Simulation summary

Crystal & Symmetry & Functional & Density of states within about 0.2 eV of the Fermi level [states/eV per atom] \\
\hline
Ni2AuIn & P4/mmm & AM05 & 0.338 \\